| Formula | Space group | Case | Method | Remark | Electron effective mass [mₑ] |
|---|---|---|---|---|---|
| ordered Mo0.75W0.25O3 | Cm | +3% biaxial strain in the (001) plane | SOGGA11 | doubtful | 1.41 |
| C8H18N2Te4 | C2/m | at 1 GPa | TASK | - | 1.49 |
| C2H6Mg | P21/c | - | optB86b-vdW | - | 0.46 |
| MgHg2Zn2S5 | C2221 | - | SOGGA | - | 0.12 |
| CSe2 | Pa-3 | at 3 GPa | LDA | doubtful | 1.33 |
| Mg2Cd2ZnS5 | Cm | - | LDA | - | 0.19 |
| Sc2S2Se | R3m | - | vdW-DF | - | 0.84 |
| Ag2SnTe3 | Cmc21 | - | r²SCAN | doubtful: the gap is so narrow that the bands may be inverted | 0.05 |
| Li2CsICl2 | I-42m | - | r²SCAN | - | 0.43 |
| ordered K0.4Li0.6Br | C2/m | - | PBEsol | - | 0.35 |
| ScCsTe2O8 | P-3m1 | on the lattice of ScCsSe2O8 | GAM | - | 0.55 |
| K2PbMo2O8 | R-3m | - | OFR2 | doubtful | 1.53 |